First-principles data

Ni15MoSi24 (space group P3m1), (0001) slab, spin polarization neglected | r²SCAN | surface energy 1.71 J/m²
Ho3Tl5 (space group Cmcm), (001) surface | r²SCAN | surface energy 0.84 J/m²
AlMg2AgSe4 (space group I-42m), (1 1 0) slab | r²SCAN | surface energy 0.50 J/m²
Sc5SbTe5 (space group C2/m), (0 1 0) slab | r²SCAN+rVV10 | surface energy 0.50 J/m²